Calculated properties

Calculations on La2Ir2Zn in Immm, orthorhombic (keeping the La2Ni2Zn lattice) with r2SCAN yield a mean distance to the closest neighbouring atom of 2.720 angstrom and a mean Ir-site bond distance (CN = 10) of 2.877 angstrom.
Calculations on Sc6Zn2HgAl3 in Cmmm, orthorhombic with SOGGA yield a mean atomic volume of 19 Å³/atom.
With PBEsol, we obtain for Mg2CoZn2Hg in C2/m, monoclinic (keeping the Mg2CoZn2Cu lattice) (remark: without LO-TO splitting) a highest phonon wavenumber at q = 0 (without LO–TO splitting) of 366 1/cm.
With PBEsol, we obtain for AuCu4Sn in F-43m, cubic a bulk modulus B of 139 GPa.
With PBEsol, we obtain for Cs2ScCl5 in P4/mmm, tetragonal a formation energy from the elements of -2.2 eV per atom.
Calculations on CaGeSeO6 in P312, trigonal with G0W0+BSE yield an E_b^exc of the direct-exciton ground state of 1.578 eV, an E_opt (first bright exciton) of 4.740 eV and a BSE refractive index at 589 nm of 1.858.
With PET-MAD-S 1.6 (machine-learned potential), we obtain for Zn7Se2Te5 in R3m, rhombohedral a bulk modulus B of 50 GPa.
Calculations on V2B in I4/mcm, tetragonal with rMS-RPBEl yield a density of states N(E) averaged over approximately E_F ± 0.4 eV of 0.580 states/eV per atom.
Calculations on bismuth oxytelluride in I4/mmm, tetragonal ((001) biaxial strain, ε_∥ = +1.6%, ε_⊥ = 0) with HSE06 yield a calculated direct gap E_g,dir of 1.483 eV, an E(ε) − E(0) of 7.019 meV/atom and a ⟨σ_∥⟩ (tension positive) of 3.366 GPa.
Calculations on Na2BeS2 in Ibam, orthorhombic with PBEsol yield a mean atomic volume of 18 Å³/atom.
With HSE06, we obtain for W2Pt3 in I4/mmm, tetragonal a mean atomic volume of 15 Å³/atom.
Calculations on Ga4Al2P3As3 in P-4m2 (+4.5% uniaxial strain along [100]) with PBEsol+D3(BJ) yield a calculated band gap of 1.0 eV.
Calculations on ordered Ga0.5Al0.5P0.25Sb0.75 in Amm2, orthorhombic with HSE06 (remark: doubtful: the gap is so narrow that the bands may be inverted) yield a harmonic mean of the directional hole effective masses of 0.160 m_e.
With HSE03, we obtain for NiCo2Sn2 in P3m1, trigonal a bulk modulus B of 153 GPa.
Calculations on Hf2S in P63/mmc (-1.2% biaxial strain in the (10-10) plane) with PBEsol yield a mean atomic volume of 19 Å³/atom.
With HSE06, we obtain for Ru5Ge in P2/m, monoclinic (under uniaxial strain of +2% in the [010] direction) a mean atomic volume of 14 Å³/atom.
Calculations on TlHBr2 in I4/mcm with MACE-MPA-0 (machine-learned potential) yield a Voigt–Reuss–Hill shear modulus of 6.07 GPa, an isotropic Young's modulus in the Voigt–Reuss–Hill (VRH) scheme of 16.09 GPa, a c11 of 24.47 GPa, a c12 of 17.72 GPa, a c13 of 10.48 GPa and a c33 of 17.58 GPa.
With MACE-MPA-0 (machine-learned potential), we obtain for ZrTa2W3 in P2/m a lowest q = 0 optical phonon frequency ν_opt (minus sign if imaginary) of 85.10 1/cm.
With r2SCAN, we obtain for CdBe2Zn2Se5 in R3m a CBM effective mass of 0.16 m_e.
With r2SCAN, we obtain for Hf2Ga in I4/mcm, tetragonal a formation energy from the elements of -0.5 eV per atom.
Calculations on CoCu2 in P-62m, hexagonal with r2SCAN+rVV10 yield a total magnetic moment per atom of 0.6 μB per atom.
Calculations on Mg5ZnO6 in P31m, trigonal with r2SCAN yield a mean atomic volume of 12 Å³/atom.
Calculations on cubic copper nitride with HSE06 yield an a-axis length of 3.818 angstrom, a volumetric mass density of 6.105 g/cm³ and a mean distance to the closest neighbouring atom of 1.909 angstrom. Experiment gives it a = 3.817 Å (anti-ReO3) and a density of 5.84 g/cm³ (298 K).
With HSE06, we obtain for Ba2AgCuP2 in P-6m2, hexagonal a lowest q = 0 optical phonon frequency ν_opt (minus sign if imaginary) of 69.95 1/cm.